First-principles data

[optB88-vdW//rev-vdW-DF2] CHCHCCH(ads) → CHCCHC(ads) + H(ads) on the Ir(211) surface (remark: not checked against measurements): energy of reaction with all species adsorbed separately = 0.02 eV
[PBE0-D3(BJ)/SMD//B3LYP-D4] reaction Si(CH₃)₃(OCH₂CH₃) + H₂O → CH₃CH₂OH + Si(OH)(CH₃)₃ in aqueous solution, in pure water, 1 M undissociated molecules, continuum solvation only (remark: checked against only a few measurements): G(products) − G(reactants) at 25 °C = -9.7 kJ mol⁻¹
[r²SCAN with a full core hole] amorphous Ga2O3, O atom (neighbours Ga at 1.87 Å (which has 4 O), Ga at 1.91 Å (4 O), Ga at 1.93 Å (5 O); 2.3 Å from the defect) at an O vacancy (charge +2; the missing O was bonded to 3 Ga; nearest metals Ga at 2.0 Å, Ga at 2.1 Å, Ga at 2.7 Å, Ga at 3.0 Å and Ga at 3.0 Å), 1 eV broadening, energy scale calibrated to ZnO's measured peak (remark: such values missed their lab check; a learned potential made the glass): O K-edge absorption threshold (taken at a cross-section of 0.25 Mb) = 533.03 eV, O K-edge XAS intensity-weighted average energy (IWAE, 528–548 eV) = 538.70 eV, O K-edge NEXAFS peak position (1st of 2) = 534.3 eV, energy of the 2nd of 2 peaks in the O K-edge XANES = 537.3 eV
[r²SCAN+rVV10] antipolar orthorhombic (Pbca) HfO2 with Si on 12.5% of the cation sites, stress-free, one quasi-random Hf28Si4O64 cell (remark: not checked against measurements): shortest pseudocubic lattice parameter = 4.974 Å, median of the three pseudocubic lattice parameters = 5.050 Å, max(apc, bpc, cpc) = 5.135 Å
[RPBE//r²SCAN+rVV10] HfF₄(100) slab, ligand transfer F* + Si(CH3)4 → CH3* + SiF(CH3)3, which hands CH3 to a top Hf atom (originally bonded to 6 F), 1.52 nm² supercell (remark: r2SCAN+rVV10 missed its lab check on barriers): ΔE‡ relative to the adsorbed state = 1.62 eV, ΔETS (relative to the separated reactants) = 2.08 eV, reverse reaction barrier with the products still adsorbed = 1.00 eV, overall energy barrier, desorption included (largest energy rise from any state to any later state) = 2.08 eV
[B2GP-PLYP-D3(BJ)//ωB97X-D3(BJ)] gas-phase ion-pair formation e⁻ + Hf(NMe2)2(OH)2 → Hf(NMe2)2(OH)⁺ + OH⁻ + e⁻ (remark: not checked against measurements): 0 K thermochemical threshold energy = 9.52 eV
[HSE06] W on Si's site in a stack of amorphous SiO2 between W(110) electrodes with 1.8 more O per nm², 2.2 Å from the electrode's outer plane at interface 1, at a site bonded to 4 O, 8.8×10¹³ per cm² (remark: one site in one model; the defect moves or rebonds away from this site; includes another atom's leaving its site; unstable Bader basins): ΔN_Bader of the electrode due to the defect (positive for electrons gained) = -0.13, Bader partial charge of W = 1.91 e
[r²SCAN on HSE06 geometries] tetragonal SrTiO₃ (#140), copper at the titanium position (Cu_Ti), charge -1, spin 1, about C1 symmetry, nucleus: Ti with 6 O at 1.91 to 2.01 Å, 3.9 Å from the atom with the most spin, mean of 3 alike (remark: some of the distortion may be the host's own): spin density integrated over the atom's Voronoi cell = 0.015 electrons
[RPBE//rev-vdW-DF2] dissociation of adsorbed H₂O into adsorbed OH and H on Al/Ni-terminated NiAl(110) with 10.7 preadsorbed O atoms per nm², supercell area of 0.94 nm² (remark: the surface itself rearranges; an adsorbed state may be short-lived; the barrier may be too high, as the path starts above the reactants' lowest state): reverse barrier referenced to the products adsorbed separately = 1.34 eV
[PBE0-D3(BJ)//ωB97X-D3(BJ)] gaseous Fe(CO)(NO), name: carbonyl(nitrosyl)iron (remark: not checked against measurements; an electronic state is unsure): first VDE of the corresponding monoanion = 1.72 eV
[r²SCAN+rVV10] Si0.5Ge0.5(100)-(2×1), with one H on each dimer atom, surface Ge atom (bonded to H and 2 Ge, and to Hf of the adsorbate; 0.2 Å above the adsorbate-free surface's top heavy atom) beside reacted Hf(OMe)4 (inserted into a surface Ge-Si bond), coverage 0.82 per nm² (remark: one random arrangement of the alloy; other products may be lower): length of the Ge–H bond = 1.56 Å, bonded Ge–Ge distance = 2.44 Å, surface–adsorbate Ge–Hf bond length = 2.79 Å
[r²SCAN+rVV10] NH₂/NH-terminated amorphous Si₃N₄ (4.3 NH₂/nm², 4.3 NH/nm²), reaction Ru(chd)(CO)3 → Ru(chd)(CO)2* + CO (Ru(chd)(CO)3 = tricarbonyl(1,3-cyclohexadiene)ruthenium), surface cell area 1.16 nm² (remark: its edge-sharing tetrahedra may be unusually reactive; one patch of a glass that a learned potential made; the slab has a lower form): d(Ru–N) of the new bond in the product = 2.31 Å